Calculated properties

An In atom (bonded to 5 O at 2.06 to 2.31 Å) (the higher in coupling of 2 such) in InGaZnO₄ quenched into the amorphous state at 3 K ps⁻¹ (defect-free, quenched sample 5) was studied in LAK on r²SCAN geometries (remark: such values missed their lab check, which had only other elements; a learned potential made the glass), where its indium-115 quadrupolar coupling C_Q equals 317 MHz.